{"formula": "oxidation of the Ge–Si bond in the SiGe cluster model Ge(SiH3)(OH)2-SiH3 by HO2⁻ in water", "case": "1 further explicit water, etchant at 1 mol/L, multistep oxidation", "xc": "LC-ωPBE-D3(BJ)/SMD//B3LYP-D4", "remark": "this method missed its lab check; the change with temperature is unreliable; with so few waters the separated reactants lie too high, so the etchant seems too reactive; ωB97M-V's barriers for Ge and SiGe are far above those from measured etch rates", "log10 of the Eyring rate per bond in s⁻¹ (80 °C, 1 mol/L of etchant)": 4.7}
{"formula": "aqueous cleavage of the Ga-O bond of Ga(OH)2(H2O)-OGa(OH)2(H2O) (a cluster model of Ga2O3) by oxalic acid", "case": "1 M etchant, 3 more waters treated explicitly, bond from the metal to the incoming group forms first", "xc": "PBE0-D3(BJ)/SMD//B3LYP-D4", "remark": "this method missed its lab check; the change with temperature is unreliable; the metal has fewer neighbors than in many solids, so may react far more easily than its film; the metal may hold too few waters; ωB97M-V's barriers on metals are below measured ones; forms with a further bridge, which can be much lower, were left out", "log10 of the Eyring rate per bond in s⁻¹ (80 °C, 1 mol/L of etchant)": 5.1}